Calculated properties

- α-Al$_{2}$O$_{3}$, pair made of C incorporated on the Al sublattice and an Al-site vacancy, charge +1, spin 3/2, about C1 symmetry, nucleus: Al with 6 O at 1.83 to 1.98 Å, 1.87 Å from the atom with the most spin: r2SCAN on HSE06 geometries (remark: a state with opposed spins is lower; the ground state is unsure) ²⁷Al nuclear quadrupole coupling constant (NQCC) -2.49 MHz, ∫(ρ↑ − ρ↓) dV over the atom's Voronoi cell -0.007 electrons